1. C5HfNb3W (R3m, rhombohedral), zirconium substituting for hafnium, 1 out of 4: GGA-PBEsol (remark: doubtful: the cells may differ in a second way, such as a distortion that only some of them made, so their differences needn't come from the stated change) electronic density of states near the Fermi level (within about 0.4 eV) 0.332 states/eV per atom
2. MgSc5Zn4 (P4/mmm, tetragonal), titanium substituting for scandium (site 3 of 3), 1 out of 20: r²SCAN electronic density of states near the Fermi level (within about 0.4 eV) 0.751 states/eV per atom, spin polarisation near the Fermi level -0.35 %, largest single-site spin moment (m_max) 1.435 Bohr magnetons
3. Lu6PS4 (Cmcm, orthorhombic): HSE electronic density of states near the Fermi level (within about 0.4 eV) 0.402 states/eV per atom
4. As3Ba2Ta (Cmcm, orthorhombic): r²SCAN electronic density of states near the Fermi level (within about 0.4 eV) 0.244 states/eV per atom
5. Al4Co2Ir (R-3m, rhombohedral): r²SCAN electronic density of states near the Fermi level (within about 0.4 eV) 0.564 states/eV per atom
6. Al2C4NbTi5 (P3m1, trigonal), neutral niobium vacancy, supercell of 48 atoms: HSEsol electronic density of states near the Fermi level (within about 0.4 eV) 0.255 states/eV per atom
7. GeHgSb2 (I-42d, tetragonal): GGA-PBEsol electronic density of states near the Fermi level (within about 0.4 eV) 0.142 states/eV per atom
8. Cu3Ta (P4/mmm, tetragonal): BLYP electronic density of states near the Fermi level (within about 0.4 eV) 0.598 states/eV per atom
9. AgCu2SbSe4 (I-42m, tetragonal), tin substituting for antimony, 1 out of 4: BEEF-vdW electronic density of states near the Fermi level (within about 0.4 eV) 0.365 states/eV per atom
10. Ti4BTe2 (I4/m), neutral B interstitial, 28-atom cell: HSEsol electronic density of states near the Fermi level (within about 0.4 eV) 0.456 states/eV per atom
11. HfTi3Al2 (P-3m1): LDA electronic density of states near the Fermi level (within about 0.4 eV) 1.028 states/eV per atom
12. GaVZn2 (P4/mmm, tetragonal), neutral gallium vacancy, supercell of 32 atoms: LDA electronic density of states near the Fermi level (within about 0.4 eV) 0.453 states/eV per atom
13. Al4Co2CuNi (P4/mmm, tetragonal): r²SCAN electronic density of states near the Fermi level (within about 0.4 eV) 0.314 states/eV per atom, spin polarisation near the Fermi level -11.02 %, largest single-site spin moment (m_max) 1.044 Bohr magnetons
14. AlMg14Zr (Amm2, orthorhombic), silver substituting for magnesium (site 5 of 7), 1 out of 28: SOGGA electronic density of states near the Fermi level (within about 0.4 eV) 0.453 states/eV per atom
15. La2MgY (P4mm, tetragonal), hafnium substituting for yttrium, 1 out of 8: TM electronic density of states near the Fermi level (within about 0.4 eV) 1.246 states/eV per atom
16. Ge2Mo3SiTi3 (P31m, trigonal), neutral germanium vacancy, supercell of 27 atoms: LDA electronic density of states near the Fermi level (within about 0.4 eV) 0.742 states/eV per atom